Simulation summary

Formula & Symmetry & System & Method & Remark & Result \\
\hline
Ta4Ru2C3N3 & P-62m & (10-10) plane strained biaxially by +1.5% & GGA-PBE & doubtful & density of states within about 0.4 eV of the Fermi level 0.563 states/eV per atom \\
Ti2V3MoN6 & P3m1 & pressure: 15 GPa & r²SCAN & - & density of states within about 0.4 eV of the Fermi level 0.629 states/eV per atom \\
TaWSe4 & C2/m & uniaxial strain ε = +3% along [001] & optB88-vdW & doubtful & density of states within about 0.4 eV of the Fermi level 0.458 states/eV per atom \\
HfTiSbP & P-6m2 & P3m1 ordering, 5% unlike pairs & GGA-PBE & - & density of states within about 0.4 eV of the Fermi level 0.375 states/eV per atom; energy relative to the P63mc order 8.110 meV/atom \\
Co2SSe & C222 & on the lattice of Fe2SSe & LDA & - & density of states within about 0.4 eV of the Fermi level 1.198 states/eV per atom; largest spin moment on one atom 1.041 μB \\
Li8TaO6 & R-3 & - & r²SCAN & doubtful & density of states within about 0.4 eV of the Fermi level 0.282 states/eV per atom \\
TiTaNbN3 & C2 & - & GGA-PBE & - & density of states within about 0.4 eV of the Fermi level 0.416 states/eV per atom \\
HfWZr2S8 & C2/m & - & GFN1-xTB (tight binding) & - & density of states within about 0.4 eV of the Fermi level 0.597 states/eV per atom; shear modulus (Hill average) 12.43 GPa; Young's modulus (Hill average) 31.84 GPa; Poisson's ratio (Hill average) 0.281; longitudinal speed of sound in a polycrystal 2.896 km/s; transverse speed of sound in a polycrystal 1.598 km/s \\
Fe2NiB & I-4 & (001) plane strained biaxially by +0.5% & GGA-PBEsol & - & density of states within about 0.4 eV of the Fermi level 0.909 states/eV per atom; spin polarisation near the Fermi level -21.80 %; largest spin moment on one atom 1.902 μB; energy relative to the unstrained cell 0.649 meV/atom; mean in-plane stress, positive in tension 2.240 GPa \\
NbW3Se8 & Pmm2 & (010) plane strained biaxially by -3%, remaining dimensions unchanged & GFN1-xTB (tight binding) & - & density of states within about 0.4 eV of the Fermi level 0.326 states/eV per atom; energy relative to the unstrained cell 19.77 meV/atom; mean in-plane stress, positive in tension -5.928 GPa \\
WV3SeTe7 & Pm & (001) plane strained biaxially by -0.5% & rev-vdW-DF2 & - & density of states within about 0.4 eV of the Fermi level 0.648 states/eV per atom; energy relative to the unstrained cell 0.485 meV/atom; mean in-plane stress, positive in tension -0.662 GPa \\
W2Zr2S3Se5 & P3m1 & - & vdW-DF-cx & - & density of states within about 0.4 eV of the Fermi level 0.203 states/eV per atom \\